- bare (10-10) surface of AlN, ordered monolayer of the sulfonic acid C4H10O3S (R-SO3H → RSO3* + H*, R = butyl, H* on a surface anion), coverage 3.24 molecules nm⁻², 1 per surface cell: rev-vdW-DF2 number of gauche bonds in the tails 0 per cell, mean number of bonds to the surface 2 per molecule, mean bond length from the molecule's O to the surface's Al 1.89 Å
- ordered GeSe0.25S0.75 in P-1, Ge-site Si, ordered alloy, Wyckoff position 2i, coordinated by 3 S at an average distance of 2.44 Å: DD-RSH-CAM (remark: a charge may not be stable) transition level above valence band (+1/0) 0.10 eV, transition level below conduction band (+1/0) 1.47 eV
- amorphous SiO2 with 4.1 OH/nm², band of the Hf-O stretch of OH bonded to Hf (mixed with the motion of the slab's own bonds; the lower in wavenumber of 2 such; one mode per cell) at the reacting site after the step O-H* + O-Hf(OH)3* → (O)2Hf(OH)2* + H2O (earlier: HfCl4 binds at O-H and loses Cl as HCl, then H2O replaces the grafted group's Cl with OH, releasing HCl (three times)), simulation cell of 1.5 nm²: r2SCAN+rVV10 (remark: not checked against measurements; one small patch, and a learned potential made the glass; the product may have lower forms; less sure, as it couples to atoms that were held) infrared intensity (per cell, field normal to the surface) 0.0 km/mol
- amorphous ternary oxide containing indium and zinc in a mole ratio of 2 to 1, O atom (bonded to 4 In at 2.09 to 2.35 Å) (the higher in coupling of 2 such), melt-quench model no. 7, without defects: r2SCAN with semicore states (remark: such values missed their lab check; a learned potential made the glass) quadrupole coupling C_Q of ¹⁷O 2.28 MHz
- zinc-blende GaP in F-43m, Pd on Ga's site, net spin 1 μB at charge -2 and 0 μB at charge -3: HISS (remark: this method missed its lab check) transition level above valence band (-2/-3) 2.35 eV, transition level below conduction band (-2/-3) 0.19 eV
- bilayer of MoSiGeN4 (N-Si-N-Mo-N-Ge-N from the bottom) in AbBcBbA BaAcAaB stacking, anion positions in capital letters, lowest atomic plane first: DFT-LDA (remark: not checked against measurements) valence band maximum relative to the vacuum above -5.894 eV, conduction band minimum relative to the vacuum above -5.169 eV
- TiN in Fm-3m, Sn on Ti's site, rich limits set by the pure elements or spontaneous vacancies, ignoring other compounds: PBEsol on r2SCAN geometries (remark: not checked against measurements) solution energy (Ti-rich, Sn from bulk Sn) 5.82 eV, solution energy (N-rich, Sn from bulk Sn) 3.28 eV
- Ge in Fd-3m, Fe replacing Ge at the 90° Lomer dislocation, Burgers vector 1/2⟨110⟩, line along ⟨110⟩, glide plane (001), core structure: 5/7 ring, one defect per 16.1 Å of line: dielectric-dependent r2SCAN hybrid on r2SCAN geometries (remark: the same calculation in r2SCAN missed its lab check in Si; may be much too strong, as the cell's other dislocations add to the shear; an electronic state is unsure; the crystal between the cell's cores is strongly sheared) binding energy to the dislocation (positive if they attract, Fermi level 12% of the way up the gap, charge -2 at the core and -1 in the bulk) 0.66 eV
- reaction Ru(tmm)(CO)3* + O* → Ru(tmm)(CO)2* + CO2* on Ru(10-15) precovered with 8.9 O per nm², 1.69 nm² cell, tmm: trimethylenemethane: harmonic transition-state theory on r2SCAN+rVV10//rev-vdW-DF2 (remark: the same calculation in rev-vdW-DF2 missed its lab check on clean surfaces' barriers; the layer rearranges into a higher form than its reference, and a lower one may exist; an adsorbed state may be short-lived; the layer rearranges into a lower form than its reference; the layer has a lower arrangement that the search missed; the barrier may be far too high, as the path may not begin at the reactant's lowest pose; the search may have missed a lower arrangement of the layer; the barrier may be too low, as DFT didn't follow the whole path; DFT didn't follow the whole path; may be too fast, as any rise to the separated fragments isn't counted) log10 of the forward rate constant in s⁻¹ (200 °C, per site at unit coverages) -4.9, log10 of the forward rate constant in s⁻¹ (300 °C, per site at unit coverages) -1.8, log10 of the forward rate constant in s⁻¹ (400 °C, per site at unit coverages) 0.4
- wurtzite GaN in P63mc, Mn on Ga's site next to interstitial N, charge -1, spin 2, about Cs symmetry, nucleus: Ga with 4 N at 1.92 to 1.96 Å, 3.07 Å from the atom with the most spin, mean of 2 alike: r2SCAN on HSE06 geometries (remark: the isotropic part lacks core polarization; in a test radical the isotropic part was over 25% off the all-electron value) isotropic ⁶⁹Ga hyperfine coupling a 9.29 MHz, axial ⁶⁹Ga hyperfine coupling b (A∥ = a + 2b) 0.76 MHz
- wet-etch step in which HF in water breaks the Ga-N bond of the GaN cluster model Ga(NH2)2(NH3)-NHGa(NH2)2(NH3), 3 additional explicit water molecules, 1 M etchant, alternative to the lowest pathway found, incoming group binds to the metal first: r2SCAN-D4/SMD//B3LYP-D4 (remark: this method missed its lab check; the metal has fewer neighbors than in many solids, so may react far more easily than its film; the metal may hold too few waters; ωB97M-V's barriers on metals are below measured ones; forms with a further bridge, which can be much lower, were left out) Gibbs energy barrier at 25 °C (largest rise from the reactants or any minimum reached first) 66.9 kJ/mol
- A-La2O3, La-site Si, charge 0, spin 1/2, about Cs symmetry, nucleus: La with 7 O at 2.37 to 2.84 Å, 3.92 Å from the atom with the most spin: r2SCAN on HSE06 geometries (remark: hardly checked against measurements for such a metal; this charge is never the stable one; probably depends on the cell's size; the orbital term is left out, and may be large; the isotropic part lacks core polarization) isotropic ¹³⁹La hyperfine coupling a -8.89 MHz, axial ¹³⁹La hyperfine coupling b (A∥ = a + 2b) 2.92 MHz
- non-crystalline In–Ga–Zn oxide with [In]:[Ga]:[Zn] = 1:2:1, In atom (bonded to 4 O; to 5 O without the defect; 2.64 Å from the defect) at an O vacancy holding one H (charge +1; as H on metal; the missing O was bonded to 1 In, 1 Ga and 1 Zn; nearest metals Ga at 1.8 Å, Zn at 2.3 Å, In at 2.6 Å, Ga at 3.2 Å and Zn at 3.3 Å): LAK on r2SCAN geometries (remark: such values missed their lab check, which had only other elements; a learned potential made the glass) quadrupole coupling C_Q of ¹¹⁵In -248 MHz
- bare Rh(111) surface, F atom (bonded to 3 Rh of the surface; one of 2 alike) of the adsorbed product of the step WF5* → WF4* + F* (earlier: WF6 dissociates at its bond to F), surface coverage 1.01 nm⁻²: PBEsol ΔSCF on r2SCAN+rVV10 geometries (remark: not checked against measurements; the product may have lower forms) core-level F 1s binding-energy shift (relative to F bonded to W in gaseous WF6, after adding the adsorbate-free surface's work function) -5.24 eV
- freestanding (-111)-oriented monoclinic Hf0.5Zr0.5O2 (P21/c) thin film with a thickness of 6 cation layers, Hf/Zr alternating planes, non-passivated, 2 In_Hf and 1 V_O in each 44 Å² cell, dopants placed in the second cation layer: PBEsol on r2SCAN+rVV10 geometries (remark: the same calculation in r2SCAN+rVV10 missed its lab check; includes a move of the O vacancy to the surface) segregation energy from the film's middle (negative if favorable) -0.264 eV per In
- m-ZrO2, pair made of Zr-site Y and O-site N, charge +1, spin 1/2, on the O site with 3 Zr at a mean 2.09 Å, about C1 symmetry, nucleus: Zr with 7 O at 2.04 to 2.30 Å, 3.14 Å from the atom with the most spin: HSE06 hybrid DFT (remark: the isotropic part lacks core polarization) axial ⁹¹Zr hyperfine coupling b (A∥ = a + 2b) -2.85 MHz
- Si3H8 on the CO-modified Mo3Si(110) slab (silicon termination, initial CO surface density 3.0 per nm²), A = 1.35 nm²: rev-vdW-DF2 (remark: this method missed its lab check on clean surfaces; it may split as it lands) adsorption energy (negative if bound) -2.18 eV, change in adsorption energy from the clean surface (positive if weaker) -0.02 eV
- amorphous ternary oxide containing indium and zinc in a mole ratio of 1 to 5, O atom (bonded to 1 In and 3 Zn; 3.15 Å from the defect) at an O vacancy holding one H (charge +1; as H on metal; the missing O was bonded to 4 Zn; nearest metals Zn at 1.9 Å, Zn at 2.0 Å, Zn at 2.0 Å, Zn at 2.6 Å and In at 3.0 Å): r2SCAN meta-GGA (remark: such values missed their lab check; a learned potential made the glass) quadrupole coupling C_Q of ¹⁷O 2.35 MHz, field-gradient asymmetry η 0.55
- MoSi2 in I4/mmm, Si-site Co: PBEsol on r2SCAN geometries (remark: not checked against measurements; may not be converged with the cell's size) solution energy (against bulk Co and bulk Si) 2.35 eV
- dissociation of adsorbed Al(N(CH3)2)2(Cp) into Al(N(CH3)2)2 and Cp, both adsorbed, on Al-terminated Ni2Al3(10-11): rev-vdW-DF2 (remark: this method missed its lab check) energy of the transition state relative to the gas-phase reactant -2.80 eV
- formation of SiHCl2* and Cl* from SiHCl3* on the Co/Si-terminated CoSi(100) slab with PF3 preadsorbed at a surface density of 4.3 nm⁻², A = 1.17 nm²: harmonic transition-state theory on optB88-vdW//rev-vdW-DF2 (remark: the same calculation in rev-vdW-DF2 missed its lab check on clean surfaces' barriers; the saddle has no imaginary mode on a rigid slab; an earlier saddle may be higher) log10 of the backward rate constant in s⁻¹ (300 °C, per site at unit coverages) -3.3, log10 of the reaction probability per collision from the gas (300 °C, if the layer doesn't block it) -10.7
- Mo((CH3)3CN)2Cl2 adsorbed on Mo(110) precovered with 3.4 C2H5 per nm², A = 1.75 nm²: rev-vdW-DF2 (remark: this method missed its lab check on clean surfaces; it may split as it lands; an adsorbed state may be short-lived) change in adsorption energy from the clean surface (positive if weaker) 1.54 eV
- hydroxylated α-Al2O3(0001), with 15.3 bridging OH per nm², reaction O-H* + (O)2Si(OEt)2* → (O)3Si(OEt)* + EtOH (later ligand exchange; following O-H* + Si(OEt)4 → O-Si(OEt)3* + EtOH and then O-H* + O-Si(OEt)3* → (O)2Si(OEt)2* + EtOH; the grafted Si is bonded to two O of the surface), 1.37 nm² cell: HSE06-D3(BJ)//r2SCAN+rVV10 (remark: not checked against measurements) reaction energy (to the separated products) 1.01 eV, reaction energy (to the separated products, at the best site found) 0.90 eV, reaction energy (to the adsorbed products, before desorption) 0.53 eV, desorption energy of the gaseous product 0.49 eV
- CoPtO2 in R-3m, (0001) single crystal, in-plane transport perpendicular to [11-20], fully diffuse surface scattering (p = 0): r2SCAN + a Boltzmann size-effect model (remark: not checked against measurements; its bulk resistivity comes from a calculation that missed its lab check) thin-film resistivity at 295 K (5 nm thick) 2.81 μΩ cm, thin-film resistivity at 295 K (10 nm thick) 2.56 μΩ cm, thin-film resistivity at 295 K (20 nm thick) 2.45 μΩ cm
- non-crystalline In–Ga–Zn oxide with [In]:[Ga]:[Zn] = 5:1:3, Zn atom (bonded to 4 O at 1.94 to 2.04 Å), melt-quench model no. 6, without defects: r2SCAN with semicore states (remark: such values missed their lab check; a learned potential made the glass) quadrupole coupling C_Q of ⁶⁷Zn 19.8 MHz
- H-terminated Si0.5Ge0.5(100)-(2×1) with one H per dimer atom, etch step (*Ge)SiH3 + *Ge-H → *Ge + *Ge + SiH4(g) (SiH4 leaving, with a neighbour's H; once the site has reacted with 2 H2), four-coordinate Si site, Si-H = 1.48/1.48/1.49 Å and Si-Ge = 2.39 Å in the initial state, 2.39 Å bond dissociates, 1.22 nm² periodic cell: transition-state theory on RPBE//r2SCAN+rVV10 (remark: r2SCAN+rVV10 missed its lab check on barriers; one random arrangement of the alloy) log10 of the rate constant of crossing the barrier in s⁻¹ (25 °C) -5.5, log10 of the rate constant of crossing the barrier in s⁻¹ (250 °C) 2.9, log10 of the rate constant of crossing the barrier in s⁻¹ (600 °C) 7.4
- Zn2SnO4 (P4122) doped with 1.5×10^21 cm^-3 Ge on Zn sites (6.25% substitution), periodic array of neutral dopants, site beside 4 O, at the undoped r2SCAN lattice, second-lowest competing form, moved to the site beside 6 O, site symmetry 2: r2SCAN meta-GGA (remark: not checked against measurements) energy relative to the preferred form with site symmetry 2 0.29 eV, mean nearest-neighbor distance of Ge 1.955 Å, shortest nearest-neighbor distance of Ge 1.909 Å, longest nearest-neighbor distance of Ge 2.012 Å, displacement of Ge from the lattice site 0.05 Å
- gaseous YCl2(NHtBu), name: (tert-butylamido)dichloroyttrium: ωB97X-D3(BJ) zero-point energy 3.810 eV
- interstitial-type H defect near the interface of a monoclinic HfO2(001) layer on non-crystalline SiO2, z = 0.2 Å into a-SiO2 (z = 0 at interface 2), nearest bonded atoms 1 O at q = +2, 1 Hf and 1 Si at q = -1: HSE06 hybrid DFT (remark: one site in one model; a metastable level; includes a wider rearrangement of the stack; its rebonding leaves an atom further out short of a bond; the H stays a proton, with its electrons on the stack's own atoms; this method missed its lab check) transition level above valence band of amorphous SiO2 (0/-1) 4.29 eV, transition level below conduction band of amorphous SiO2 (0/-1) 3.18 eV
- missing Si atom near the Al2O3/4H-SiC(0001) interface, interface 2: Al2O3 on C-face 4H-SiC(000-1), depth in SiC: 4.0 Å, nearest neighbors of site: 4 C: HISS (remark: one site in one model; a metastable level in HSE06; the defect moves or rebonds away from this site; includes a wider rearrangement of the stack; involves a charge that breaks a bond of the interface's own; a broken-symmetry spin state; the same calculation in HSE06 missed its lab check) transition level above valence band of 4H-SiC (0/-1) 1.77 eV
- reaction Cu(P(CH3)3)(acac)* → Cu(P(CH3)3)* + acac* on Al-terminated θ-CuAl2(001) precovered with 5.5 CH3 per nm², 1.83 nm² cell, acac: acetylacetonate: harmonic transition-state theory on optB88-vdW//rev-vdW-DF2 (remark: the same calculation in rev-vdW-DF2 missed its lab check on clean surfaces' barriers; the surface itself rearranges; the layer rearranges into a higher form than its reference, and a lower one may exist; it may split as it lands; only an estimate, as no saddle converged; may be too fast, as any rise to the separated fragments isn't counted) log10 of the forward rate constant in s⁻¹ (200 °C) 11.9, log10 of the forward rate constant in s⁻¹ (300 °C) 12.0, log10 of the forward rate constant in s⁻¹ (400 °C) 12.1
- 2H-MoS2 in P63/mmc, interstitial Mg, with the pure elements as reservoirs: HSE06 hybrid DFT (remark: a lower state may be missing; not checked against measurements) formation energy with Fermi level in mid gap -0.05 eV